AuCsO2 [Cmcm] / r2SCAN+rVV10 / ρ_calc 6.39 g/cm³ / energy above the lowest-energy combination of other phases 23 meV/atom / cohesive energy of the solid 3.46 eV per atom
KNO [P-1] / r²SCAN / ρ_calc 2.42 g/cm³ / energy above the lowest-energy combination of other phases 18 meV/atom / cohesive energy of the solid 3.68 eV per atom
Co3CuO4 [Cmce] / r2SCAN+U / ρ_calc 6.54 g/cm³
BaBi3 [Pm-3m] / r2SCAN+rVV10 / ρ_calc 9.52 g/cm³ / cohesive energy of the solid 3.03 eV per atom / total density of states (TDOS) at EF 0.512 per eV per atom
MnBiTe2I [P3m1] / r2SCAN+rVV10 / ρ_calc 6.54 g/cm³ / energy above the lowest-energy combination of other phases 18 meV/atom / cohesive energy of the solid 2.96 eV per atom
LiYZnAl [F-43m] / r²SCAN / ρ_calc 3.97 g/cm³ / energy above the lowest-energy combination of other phases 137 meV/atom / cohesive energy of the solid 2.94 eV per atom / total density of states (TDOS) at EF 0.37 per eV per atom
TaSiSb [P4/nmm] / rev-vdW-DF2 / ρ_calc 10.00 g/cm³ / total density of states (TDOS) at EF 0.233 per eV per atom
Al2K2Sb2O7 [P-3m1] / r²SCAN / ρ_calc 3.64 g/cm³ / energy above the lowest-energy combination of other phases -44 meV/atom / cohesive energy of the solid 4.94 eV per atom
NiMoP2 [P63/mmc] / r²SCAN / ρ_calc 6.56 g/cm³ / cohesive energy of the solid 4.46 eV per atom / total density of states (TDOS) at EF 0.557 per eV per atom
HfKSe2 [R-3m] / r²SCAN / ρ_calc 6.24 g/cm³ / energy above the lowest-energy combination of other phases 31 meV/atom / cohesive energy of the solid 4.54 eV per atom / total density of states (TDOS) at EF 0.39 per eV per atom
PdZrRb2As2 [P-4m2] / r2SCAN+rVV10 / ρ_calc 5.35 g/cm³ / energy above the lowest-energy combination of other phases -7 meV/atom / cohesive energy of the solid 3.85 eV per atom
NbLi2NaSe4 [C2/m] / r2SCAN+rVV10 / ρ_calc 4.37 g/cm³ / energy above the lowest-energy combination of other phases 23 meV/atom / cohesive energy of the solid 3.90 eV per atom